La5As4S [Fmmm], Al substituting for As (site 1 of 2), 1 in 12 by HSE06 -> substitution energy 3.87 eV
Ba2Sb2O7 [Cmcm] by MACE-MPA-0 (machine-learned potential) -> shear modulus (Hill average) 41.41 GPa, Young's modulus (Hill average) 109.5 GPa, highest zone-centre vibration of the computed cell 716.5 cm⁻¹, Poisson's ratio (Hill average) 0.322, longitudinal speed of sound in a polycrystal 5.150 km/s, transverse speed of sound in a polycrystal 2.637 km/s
UTi2O6 [C2/m], (110) face, t_film = 6.8 Å by PBEsol+SOC -> largest spin moment on one atom 1.416 μB, largest orbital moment on one atom, in size 2.444 μB
ScHf2Cu9 [C2/m], Cu-site Ag (site 3 of 3), 1/27 substitution by r2SCAN -> density of states within about 0.4 eV of the Fermi level 0.758 states/eV per atom
InNiO3 [Pnma], (100) face, t_film = 10.6 Å by r²SCAN+rVV10 -> surface energy 1.77 J/m²
Ba5Sr4Mg [P4/mmm], (101) face, t_film = 12.9 Å by r2SCAN -> work function 2.38 eV
Sc3Zr [P4/mmm] by HSEsol -> calculated band gap 0.00 eV
SnGe4Se2Te3 [R3m], (11-20) face, t_film = 8.3 Å by HSE06 -> calculated smallest direct gap 1.201 eV
VH4O2Cl2 [C2/m], Cl-site S, 1/10 substitution by PBEsol (remark: not the ground state) -> net spin moment of the cell 14 μB, largest spin moment on one atom 2.261 μB
Ca2CrTaO6 [C2/m] by vdW-DF-C09 (remark: not the ground state) -> largest spin moment on one atom 2.650 μB
Nb2CSb [R-3m], (11-20) surface, 11.4 Å film by LDA -> work function 4.31 eV
YPdBC [P4/nmm], neutral Pd-on-Y antisite, 32-atom supercell, referenced to the pure elements by r2SCAN -> defect formation energy 4.97 eV
TiTaRuCo5 [Pmm2], neutral missing Co atom (site 5 of 5), 32-atom supercell, referenced to the pure elements by r2SCAN (remark: doubtful: the cells may be in different spin or electronic states, so their differences needn't come from the stated change) -> defect formation energy -0.06 eV
Co3Si [Cmcm], (110) face, t_film = 14.2 Å by BLYP -> work function 3.84 eV
KCuSe [P6_3/mmc] by B3PW91 -> calculated widest gap near the Fermi level 1.674 eV, calculated gap between filled and empty levels 1.674 eV
CeRh2Sn2 [P4/nmm], (100) face, t_film = 8.8 Å by PBEsol -> work function 4.24 eV
Ni3AlTe4 [I-42m] by PET-OMat-S (machine-learned potential) -> volume 24.9 Å³ per atom
La2Ir [P-3m1] by HSE06 -> calculated band gap 0.00 eV
Co6GaAl5 [Cmmm] by HSE06 (remark: doubtful: it includes the strain energy of another functional's geometry) -> energy of formation -0.40 eV per atom
thortveitite-type In2Ge2O7, Ge-site Mn, 1/6 substitution by r²SCAN+rVV10 -> substitution energy 0.70 eV
Mg3Pd2Ag3 [P-62m], (10-10) surface, 18.8 Å film by HSE06 (remark: doubtful: it includes the strain energy of another functional's geometry) -> surface energy 1.20 J/m²
AuAg2S2 [I4/mmm], S-site N, 1/10 substitution by r²SCAN-L -> density of states within about 0.4 eV of the Fermi level 0.270 states/eV per atom
FrLiZnPo2 [I-4m2], Po-site Bi, 1/10 substitution by r2SCAN -> substitution energy 1.61 eV
ordered Mg0.5Cd0.5S [Cm] by PBEsol -> mean electron mass 0.20 electron masses
FrZnBi, (11-20)-cut slab, thickness of about 9 Å, with substitution of the outermost Bi by As by BEEF-vdW -> electron affinity 2.77 eV
CrN [I4/m], Cr-site Co, 1/12 substitution by PBEsol -> substitution energy 1.14 eV
Zr2Co3Si4 [Cmce] by PBEsol -> energy of formation -0.90 eV per atom
InSbCl6 [P312], neutral missing Cl atom, 24-atom host supercell by r²SCAN+D3(BJ) -> net spin moment of the cell 1 μB, largest spin moment on one atom 0.252 μB
Cu2ZnAl2 [P2/c], Zn-site Mg, 1/6 substitution by SOGGA (remark: doubtful: it includes the strain energy of another functional's geometry) -> substitution energy 0.22 eV
gray tin (Sn), substitutional Na atom, 1/32 substitution by HSE06 (remark: doubtful: it includes the strain energy of another functional's geometry) -> substitution energy 2.07 eV
Na2PdH4 [I4/mmm], (100) surface, 13.1 Å film by PBEsol -> ionization potential 5.71 eV
massicot (PbO), Pb-site Hf, 1/16 substitution by r²SCAN+rVV10 -> lattice constant a 5.901 Å, lattice constant b 5.647 Å, lattice constant c 4.622 Å, mean distance from the doped site to its 4 nearest neighbours 2.034 Å, change in volume per atom -0.443 %